Simulation summary

Co4Al3Ge [Pmmm], (011) surface, ending in half a plane of CoAl over CoAl and CoGe / r2SCAN meta-GGA / γ_avg 2.49 J m-2 / mean tensile surface stress averaged over in-plane directions 2.5 N/m
Magnéli phase V5O9 [P-1], (001) surface, ending in O over O and 2 V and, on the other side, ending in O over V2O / r2SCAN meta-GGA / γ_avg 1.28 J m-2 / mean tensile surface stress averaged over in-plane directions -0.1 N/m
Ni3Pt [Pmmm], (001) slab, Ni termination above Ni and Pt and, on the other side, Ni termination above Pt / r2SCAN meta-GGA / γ_avg 2.36 J m-2 / mean tensile surface stress averaged over in-plane directions 1.5 N/m
PrAlGe [I41md], (001) slab, a half-occupied layer of Pr termination above Ge and, on the other side, a half-occupied layer of Pr termination above Al / r2SCAN meta-GGA / γ_avg 1.36 J m-2 / mean tensile surface stress averaged over in-plane directions 1.2 N/m
ordered AgGa0.5Al0.5S2 [I-4], (101) slab, Ag termination above S, Ag, S and Ga and, on the other side, S termination above Al / r2SCAN meta-GGA / γ_avg 0.53 J m-2 / mean tensile surface stress averaged over in-plane directions -0.1 N/m
Sc2Rh5P2 [P4/mmm], (100) surface, ending in Sc2Rh2 over Rh3P2 and, on the other side, ending in Rh3P2 over Sc2Rh2 / r2SCAN meta-GGA / γ_avg 2.16 J m-2 / mean tensile surface stress averaged over in-plane directions 2.1 N/m
Ca2ScMoO6 [P21/c], (001) slab, 2 O termination above ScMo and, on the other side, Ca2O2 termination above 2 O / r2SCAN+U / γ_avg 1.24 J m-2 / mean tensile surface stress averaged over in-plane directions -0.2 N/m
Ta12NbO33 [C2], (001) slab, O termination above Nb and, on the other side, O termination above Ta / r2SCAN meta-GGA / γ_avg 1.23 J m-2 / mean tensile surface stress averaged over in-plane directions 3.6 N/m